Calculated properties

Within PBEsol, anti-rutile dititanium nitride (-1.5% uniaxial strain along [110]) (remark: without LO-TO splitting) is found to have a maximum zone-center phonon frequency (no LO-TO splitting) of 668 cm^-1.
Within LDA, Hg₃SSe₂ [I-4m2, No. 119] is found to have an E_form of -0.22 eV/atom.
Within r²SCAN, Cu₂HgGeTe₂SSe [Cm, No. 8] (-2.4% uniaxial strain along [001]) is found to have a unit cell dimension a of 8.404 Å, a lattice parameter b of 8.504 Å, a c of 6.863 Å, a density ρ of 6.417 g/cm^3, a mean NN distance of 2.417 Å and a shortest Ge–neighbor distance in the first coordination shell of 2.281 Å.
LaBiAl₂O₆ [Imm2, No. 44] (+3% uniaxial strain along [100]) was studied in r²SCAN, where its lowest zone-center optical phonon frequency (negative if imaginary) equals 34.18 cm^-1.
Within r²SCAN, Fe [Fm-3m] (at 2.5 GPa) (remark: doubtful) is found to have a bulk modulus of 326 GPa. In experiments on Fe (Im-3m) at ambient pressure, the bulk modulus is 160 GPa (approximate value).
Rb₂PdF₃Br [Amm2, No. 38] was studied in LDA, where its mean atomic volume equals 20.1 Å3/atom.
Within HSE06, LaCu₂Ga₃ [P6/mmm, No. 191] is found to have a mean atomic volume of 17.6 Å3/atom.
Within BLYP, TiAuGa₂ [P4/mmm, No. 123] (remark: without LO-TO splitting) is found to have a maximum zone-center phonon frequency (no LO-TO splitting) of 217 cm^-1.